DFT results

Within r²SCAN+rVV10 with HSE06 band edges, vanadium on the arsenic site in monoclinic As2Te3 (Wyckoff position 4i, 6-fold coordinated by Te, average bond length 2.87 Å) (remark: a further charge may be stable; this method missed its lab check) is found to have a maximum stable charge state, q_max of 0.00 e and a lowest stable charge state of -1 e.
Within DD-RSH-CAM, cobalt on the aluminum site in luzonite Ga0.75Al0.25As (P-43m) (ordered alloy) (remark: a further charge may be stable; this method missed its lab check) is found to have a maximum stable charge state, q_max of 0.00 e and a lowest stable charge state of -1 e.
Cadmium on the strontium site in cubic SrTiO3 (Pm-3m) was studied in DD-RSH-CAM (remark: the carriers may be the host's own; a charge may not be stable), where its maximum stable charge state, q_max equals 2 e.
Within DD-RSH-CAM, gallium on the zinc site in ordered Mg0.5Zn0.5O (Pmc2_1) (ordered alloy) (remark: this method missed its lab check) is found to have a maximum stable charge state, q_max of 1 e and a lowest stable charge state of 0.00 e.
Within DD-RSH-CAM, vanadium on the titanium site in rhombohedral BaTiO3 (remark: a further charge may be stable; this method missed its lab check) is found to have a maximum stable charge state, q_max of 1 e.
Within r²SCAN+rVV10 with HSE06 band edges, tin on the gallium site in ordered Ga0.5Al0.5Sb (P-4m2) (ordered alloy) (remark: this method missed its lab check) is found to have a maximum stable charge state, q_max of 1 e and a lowest stable charge state of 0.00 e.
Interstitial K in ceria (CeO2) (Fm-3m) was studied in HSE06 (remark: a lower state may be missing; a further charge may be stable; this method missed its lab check), where its maximum stable charge state, q_max equals 1 e and its lowest stable charge state equals 0.00 e.
Within HSE06, iridium on the indium site in ordered In0.25Al0.75P (P-43m) (ordered alloy) is found to have a maximum stable charge state, q_max of 2 e.
Palladium in an interstitial position in paraguanajuatite (Bi2Se3) was studied in DD-RSH-CAM (remark: a lower state may be missing; a further charge may be stable; a charge may not be stable; this method missed its lab check), where its maximum stable charge state, q_max equals 2 e.
Iron in an interstitial position in Al7BN8 (Cm) (ordered alloy) was studied in r²SCAN with HSE06 band edges (remark: a lower state may be missing; a further charge may be stable), where its maximum stable charge state, q_max equals 3 e and its lowest stable charge state equals -2 e.
Tin on the sulfur site in cubic ZnS was studied in DD-RSH-CAM (remark: a further charge may be stable), where its maximum stable charge state, q_max equals 4 e and its lowest stable charge state equals -2 e.
Within DD-RSH-CAM, cobalt on the hafnium site in 1T-HfS2 (P-3m1) (remark: this method missed its lab check) is found to have a maximum stable charge state, q_max of 0.00 e and a lowest stable charge state of -2 e.